{"compound": "chalcopyrite CdSiAs2", "system": "+4.5% shear strain between [110] and [001]", "method": "HSE06", "lowest optical phonon at the zone centre (negative if imaginary) [cm⁻¹]": 52.21}
{"compound": "Sn2Pb2S3Se", "space_group": "R-3m, No. 166", "system": "-4.5% uniaxial strain along [0001]", "method": "LDA", "remark": "without LO-TO splitting", "top optical phonon [cm-1]": 236}